Computed values

rock-salt AlP / SevenNet-l3i5 (machine-learned potential) (remark: without LO-TO splitting) / highest zone-center phonon frequency 173 cm-1; vs experiment: AlP (zincblende, F-43m): zone-centre TO phonon = 54.5 meV
AlCuNb$_{2}$ in Pmmm / PET-MAD-S 1.6 (machine-learned potential) (remark: without LO-TO splitting) / highest zone-center phonon frequency 346 cm-1